## Co3Zn2Ge2 (R-3m), (0001) surface, 12.9 Å film
PBEsol results
surface energy γ: 1.52 J/m^2

## NbPtGe (Pnma), (001) slab, 7.5 Å thick
r2SCAN results
surface energy γ: 1.86 J/m^2

## NiAgIn₂ (Imm2), (010) slab, 10.8 Å thick
HISS results
remark: doubtful: it includes the strain energy of another functional's geometry
surface energy γ: 0.98 J/m^2

## SrZn2 (P63/mmc), (10-10) surface, 10.0 Å film
r2SCAN results
remark: doubtful: it includes the strain energy of another functional's geometry
surface energy γ: 0.54 J/m^2

## Rh₂AgGa₂ (P4/mbm), (100) slab, 14.2 Å thick
LDA results
remark: doubtful: it includes the strain energy of another functional's geometry
surface energy γ: 1.99 J/m^2

## IrRhAl₄ (C2/m), (010) slab, 5.4 Å thick
PBEsol results
surface energy γ: 2.38 J/m^2

## K₂Pt (Fm3̄m), (110) slab, 10.6 Å thick
vdW-DF3-opt1 results
remark: doubtful: it includes the strain energy of another functional's geometry
surface energy γ: 0.31 J/m^2

## Na₂ZnPH (P2₁/m), (100) slab, 6.0 Å thick
PET-OMat-S (machine-learned potential) results
surface energy γ: 0.23 J/m^2